DFT results

reaction TiCpCl3* → TiCpCl2* + Cl* on Si-terminated C54-TiSi2(111) precovered with 8.8 Cl per nm², surface cell area 1.36 nm²
functional: harmonic transition-state theory on rev-vdW-DF2
remark: this method missed its lab check on clean surfaces' barriers; the layer has a lower arrangement that the search missed; the surface itself rearranges; counts from the reactant's rearranged layer; the top may be too high, as its layer is in a higher form than the reactant's; the search may have missed a lower arrangement of the layer; may include a further rebuilding of the surface; no saddle, and the path may rise further; may be too fast, as any rise to the separated fragments isn't counted
log10 of the reaction probability per collision from the gas (300 °C, if the layer doesn't block it): -18.3

reaction Co(acac)3* → Co(CH3C(O)CHC(CH2)O)(acac)2* + H* on Co/Si-terminated CoSi(100) precovered with 1.3 acac per nm², 1.56 nm² cell, acac: acetylacetonate
functional: harmonic transition-state theory on RPBE//rev-vdW-DF2
remark: any barrier to entering the layer is left out; may be too fast, as any rise to the separated fragments isn't counted
log10 of the reaction probability per collision from the gas (300 °C, if the layer doesn't block it): -42.4